DFT results

Within DFT (r2SCAN), NbV₄Rh (No. 216) (+3% uniaxial strain along [001], other dimensions held) is found to have a mean distance to the nearest neighbour of 2.611 Å, a shortest distance from Rh to its first shell of neighbours of 2.906 Å and a longest distance from Rh to its first shell of neighbours of 3.057 Å.

PtCuO₂ (No. 10) (on the lattice of PtAgO2) was studied in DFT (r2SCAN), where its mean distance to the nearest neighbour equals 2.044 Å and its mean distance from the Cu site to its 2 nearest neighbours equals 2.053 Å.

Ce3Ni2B2N3 (I4/mmm) (+1% biaxial strain in the (001) plane, other dimensions held) was studied in DFT (r2SCAN), where its mean distance to the nearest neighbour equals 2.022 Å, its shortest distance from N to its first shell of neighbours equals 1.467 Å and its longest distance from N to its first shell of neighbours equals 2.574 Å.

Ti₂TaAlIr₄Pt₈ (No. 42) (on the lattice of Ti2TaAlIr4Co8) was studied in DFT (r2SCAN), where its mean distance to the nearest neighbour equals 2.586 Å and its mean distance from the Pt site to its 12 nearest neighbours equals 2.627 Å.